Simulation summary

With optB88-vdW//r2SCAN+rVV10, we obtain for the reaction [C2H2N3]* + Ru(EtCp)2 → EtCp* + [C2H2N3]Ru(EtCp) (Ru(EtCp)2 = bis(ethylcyclopentadienyl)ruthenium) at a full inhibitor layer of 1,2,4-triazole (bound by triazole + NH2* → C2H2N3* + NH3; 3.4 per nm²), less one molecule per cell, on non-crystalline Si3N4 with 4.3 surface NH2 and 4.3 surface NH per square nanometer (1.16 nm² supercell) (remark: not checked against measurements; from a constrained structure, not a true saddle; its edge-sharing tetrahedra may be unusually reactive; one patch of a glass that a learned potential made; the slab has a lower form) a transition-state energy (relative to the separated reactants) of 4.06 eV and an activation barrier (from the adsorbed state) of 5.42 eV.
Calculations on a Zn atom (bonded to 3 O; to 4 O without the defect; 1.98 Å from the defect) at an O vacancy (charge 0; the missing O was bonded to 1 Ga and 3 Zn; nearest metals Zn at 1.5 Å, Ga at 1.7 Å, Zn at 2.0 Å, Zn at 3.1 Å and Zn at 3.2 Å) in amorphous gallium zinc oxide with an atomic Ga:Zn ratio of 1:2 with r²SCAN (remark: such values missed their lab check; a learned potential made the glass) yield a quadrupole coupling C_Q of ⁶⁷Zn of -35.3 MHz and a field-gradient asymmetry η of 0.78.
Calculations on Cl replacing O (Cl_O) in cubic strontium titanium oxide (#221) (dopant-favourable growth limit, (Δμ_Cl, Δμ_O) = (-3.13, -4.68) eV with respect to the elements) with r2SCAN with HSE06 band edges + a hydrogenic model with r2SCAN's band mass (remark: not converged with the cell's size; not checked against measurements) yield a formation energy with Fermi level at valence band top (charge 0) of 2.34 eV.
Calculations on interstitial oxygen in an amorphous HfO2 stack between Ti3AlC(001) electrodes (interface 2, 1.8 Å from the electrode's surface plane, 7.2×10¹³ /cm²) with LAK (remark: one site in one model; not checked against measurements) yield a formation energy at the electrode's Fermi level (against O2 molecules) of -5.45 eV.